Crystal, Case, Theory, Remark, Result
clean W(110) surface, "reaction [C4H9S]* + MoO2(acac)2 → acac* + [C4H9S]MoO2(acac) (MoO2(acac)2 = bis(acetylacetonato)dioxomolybdenum) at a full inhibitor layer of butanethiol (bound by BuSH → C4H9S* + ½ H2; 6.1 per nm²), less one molecule per cell,, slab cell with a surface area of 1.48 nm²", rev-vdW-DF2//r2SCAN+rVV10, "not checked against measurements; from a constrained structure, not a true saddle; its electronic state is in doubt; the reference layer relaxed to a lower form", transition-state energy (relative to the separated reactants) 3.37 eV; activation barrier (from the adsorbed state) 4.17 eV
bare Cu(111), "reaction Si(OH)(OtBu)3 → C12H27O4Si* + H* (by O-H scission; Si(OH)(OtBu)3 = tris(tert-butoxy)(hydroxy)silane) at a full inhibitor layer of butanethiol (bound by BuSH → C4H9S* + ½ H2; 6.1 per nm²), 1.48 nm² cell", r2SCAN+rVV10, "not checked against measurements; a structure isn't fully relaxed; a surface atom is drawn up, over an unknown barrier; an inhibitor lifts off the surface, over an unknown barrier; from a constrained structure, not a true saddle; includes a rearrangement of the surface", "transition-state energy (relative to the separated reactants) 4.39 eV; activation barrier (from the adsorbed state) 4.96 eV; shift of the transition-state energy by the inhibitor (inhibited less uninhibited surface, each at its best site) 4.80 eV"
amorphous HfO2 with 6.7 OH per nm², "reaction SiMe2(nOct)(NMe2) → SiMe2(nOct)* + NMe2* (SiMe2(nOct)(NMe2) = (dimethylamino)dimethyl(octyl)silane), 2.39 nm² cell", r2SCAN+rVV10, this method missed its lab check on barriers; one patch of a glass that a learned potential made, transition-state energy (relative to the separated reactants) -0.34 eV
clean Ru(0001) surface, "reaction C3H7O* + H2O → iPrOH + OH* at a full inhibitor layer of isopropanol (bound by iPrOH → C3H7O* + ½ H2; 3.8 per nm²), slab cell with a surface area of 1.57 nm²", r2SCAN+rVV10, this method missed its lab check on layers' densities and losses; a lower path may exist; a structure isn't fully relaxed, transition-state energy (relative to the separated reactants) 0.00 eV
clean Rh(111) surface, "reaction MoCl5 → MoCl4* + Cl* at a full inhibitor layer of butanethiol (bound by BuSH → C4H9S* + ½ H2; 7.0 per nm²), slab cell with a surface area of 0.99 nm²", rev-vdW-DF2//r2SCAN+rVV10, "not checked against measurements; a structure isn't fully relaxed; a surface atom is drawn up, over an unknown barrier; from a constrained structure, not a true saddle; its electronic state is in doubt; r2SCAN+rVV10's magnetism here may be an artefact", "transition-state energy (relative to the separated reactants) 4.01 eV; shift of the transition-state energy by the inhibitor (inhibited less uninhibited surface, each at its best site) 8.18 eV"
bare TiN(100), "reaction [C7H8N]* + MoCl5 → Cl* + [C7H8N]MoCl4 at a full inhibitor layer of p-toluidine (bound by toluidine → C7H8N* + ½ H2; 5.6 per nm²), 1.78 nm² cell", rev-vdW-DF2//r2SCAN+rVV10, "not checked against measurements; from a constrained structure, not a true saddle", transition-state energy (relative to the separated reactants) 6.98 eV
clean Mo(110) surface, "reaction Mo(cht)(CO)3 → Mo(cht)(CO)2* + CO* (Mo(cht)(CO)3 = tricarbonyl(cycloheptatriene)molybdenum) at a full inhibitor layer of acetic acid (bound by AcOH → C2H3O* + O* + ½ H2; 3.9 per nm²), slab cell with a surface area of 1.54 nm²", optB88-vdW//r2SCAN+rVV10, "not checked against measurements; a spectator ligand has slipped on or left its metal; from a constrained structure, not a true saddle; the top may be a constrained point on the way into the layer", "transition-state energy (relative to the separated reactants) 0.39 eV; activation barrier (from the adsorbed state) 1.32 eV; shift of the transition-state energy by the inhibitor (inhibited less uninhibited surface, each at its best site) 5.03 eV"
non-crystalline SiO₂ with 4.1 surface OH groups per square nanometer, "reaction OH* + Si(OH)(OtBu)3 → C12H27O4Si* + H2O (Si(OH)(OtBu)3 = tris(tert-butoxy)(hydroxy)silane) at a full inhibitor layer of (dimethylamino)trimethylsilane (bound by SiMe3(NMe2) + H* → SiC3H9* + C2H7N; 2.8 per nm²), less one molecule per cell,, slab cell with a surface area of 1.45 nm²", ωB97M-V//r2SCAN+rVV10, not checked against measurements; one patch of a glass that a learned potential made; the slab has a lower form, "transition-state energy (relative to the separated reactants) 0.52 eV; activation barrier (from the adsorbed state) 1.55 eV; shift of the transition-state energy by the inhibitor (inhibited less uninhibited surface, each at its best site) 0.56 eV; reaction energy (from the separated reactants to the adsorbed products) -0.27 eV; reaction energy (from the separated reactants to the separated products) 0.09 eV"